Simulation summary

Si(100)-(2×1), with one H on each dimer atom, band of the C-H stretch of CH2 bonded to C and N (the lower in wavenumber of 2 such; 2 modes per cell) at the reacting site after the step Si-H* + Hf(NEtMe)4 → Si-Hf(NEtMe)3* + HNEtMe, 1.2 nm² cell / r2SCAN+rVV10 (remark: the product may have lower forms) / mean length of the bonds involved in the stretch 1.102 Å / Cartesian force constant of the bonded pair projected onto the bond axis 27.1 eV/Å²
SiFI3 on the silicon-terminated IrSi(011) surface, Miller index referred to axes b < a < c / rev-vdW-DF2 (remark: this method missed its lab check; some starts fell apart, so it may be short-lived) / ΔE_ads (negative for stable adsorption) -0.83 eV / formation energy w.r.t. HF(g) + SiH4(g) + HI(g) + H2(g) -3.99 eV
diamond-cubic germanium, Si_Ge-H_i pair, at the measured lattice, charge +1, C3v symmetry, local vibrational mode: the 3rd highest of 4, a bend or wag of H across its bonds to Si and Ge, 2-fold degenerate / DFT (r2SCAN) / fraction of the mode's kinetic energy localized on the defect's H atom 0.82 / fraction of the mode's kinetic energy localized on the defect's Si atom 0.06 / maximum kinetic energy distribution (KED) fraction among the 3 germanium atoms 2.38 Å from the defect's silicon 0.03 / fraction of the mode's kinetic energy on a Ge atom 2.38 Å from the defect's Si atom (2nd largest fraction among 3 such atoms) 0.03 / fraction of the mode's kinetic energy on a Ge atom 2.38 Å from the defect's Si atom (3rd largest fraction among 3 such atoms) 0.02
AlF3(s) in R-3c, etch reaction AlF3(s) + TMEDA(g) → AlF3(TMEDA)(g) (TMEDA = tetramethylethylenediamine) / r2SCAN+rVV10 / overall reaction energy, normalised to the number of atoms removed 1.12 eV